Measurements on unstrained BN (h-BN, P63/mmc) find a band gap of 6.1 eV.
Task: estimate the PBE0@PBE result for h-boron nitride (+1.2% equibiaxial strain in (0001)).
Answer: computed Eg 5.42 eV

Task: estimate the PBEsol result for Pd2CuSn in P-6m2.
Answer: cell volume per atom 17.6 Å³/atom

Q: What does BLYP+D3(BJ) give for CuAg7O4 in R-3m?
A: The cell volume per atom is 17.4 Å³/atom.

Task: estimate the r²SCAN result for ZrWC2 in Pmm2, no. 25 (-3% axial strain along [001] at fixed cross-section).
Answer: density of electronic states g(E) within roughly 0.2 eV on either side of the Fermi level 0.659 states/eV per atom, average band velocity magnitude at EF 3.212 10⁵ m/s, energy difference ΔE with respect to the unstrained lattice 16.31 meV/atom and uniaxial tensile stress (negative in compression) -14.85 GPa